Computed values

alpha-ZnP2 (P43212), (001) surface, 4.6 Å film by PBEsol => electron affinity 3.56 eV
zinc-blende CdSe (F-43m), (110) surface, 11.0 Å film by PBEsol => electron affinity 4.47 eV [experiment: CdSe (P63mc): electron affinity = 4.95 eV (approximate value)]
ordered GaAs0.5P0.5 (Cm), (010) slab, t_film = 11.7 Å by LDA => electron affinity 4.20 eV
ordered Sc0.5Ga0.5N (P3m1), (11-20) slab, t_film = 8.5 Å by PBE => electron affinity 2.58 eV
CdGePAs (R3m), (11-20) slab, t_film = 4.1 Å by PBE => electron affinity 4.29 eV
Zn3SO2 (Cmc21), (110) slab, t_film = 15.3 Å by r²SCAN => electron affinity 4.49 eV
Tl2CdGeTe4 (I-42m), (100) slab, t_film = 4.2 Å by PBEsol => electron affinity 4.59 eV
ordered W0.5Mo0.5Te2 (Cm), freestanding sheet, 2 monolayers by HSE06 (remark: doubtful) => electron affinity 3.62 eV
hexagonal cadmium telluride, (11-20) slab, t_film = 11.7 Å by PBE+D3(BJ) => electron affinity 3.90 eV [experiment: CdTe (F-43m): electron affinity = 4.28 eV (p-type)]
TiPt2Te2Se4, freestanding sheet by PBE (remark: doubtful) => electron affinity 4.31 eV
Pb2SnSe2Te (Imm2), (100) slab, t_film = 4.4 Å by PBEsol => electron affinity 3.61 eV
Ga3Se2S (Cm), freestanding sheet, 2 monolayers by vdW-DF-C09 (remark: doubtful) => electron affinity 4.02 eV
α-gallium germanium telluride, freestanding sheet, layer number N = 1 by HSE06 => electron affinity 3.77 eV
Ga2AsSb (P3m1), (11-20) surface, 8.5 Å film by HSE06 => electron affinity 3.63 eV
tetradymite-type Sb2SeTe2, freestanding sheet, 3 monolayers by PBE+D3(BJ) => electron affinity 4.40 eV
InAlPAs (R3m), (11-20) surface, 8.2 Å film by PBEsol => electron affinity 4.03 eV
KCl (potassium chloride), (110) slab, t_film = 6.8 Å by HSE06 => electron affinity 1.34 eV [experiment: KCl (Fm-3m): electron affinity = 0.4 eV]
silver copper indium sulfide (AgCuIn2S4) (I-4), (100) slab, t_film = 5.6 Å by HSE06 => electron affinity 4.03 eV
fluorite cadmium(II) fluoride, (111) slab, t_film = 9.5 Å by HSE06@PBE => electron affinity 4.85 eV [experiment: CdF2 (fluorite, Fm-3m): electron affinity = 4 eV (single crystal, photoemission yield)]
GaAl2P3 (Imm2), (100) surface, 3.9 Å film by BLYP+D3(BJ) => electron affinity 3.23 eV
ordered Mg0.75Zn0.25O (P4/mmm), (110) slab, t_film = 4.3 Å by PBE+D3(BJ) => electron affinity 2.36 eV
ordered Zr0.25Ti0.75O2 (Cmmm), (100) slab, t_film = 9.9 Å by PBE => electron affinity 5.77 eV
CuPt-ordered Al0.5Ga0.5As (R3m), (11-20) slab, t_film = 6.0 Å by PBE => electron affinity 4.92 eV
HfSSe (P3m1), freestanding sheet, 2 monolayers by HSE06 (remark: doubtful) => electron affinity 4.82 eV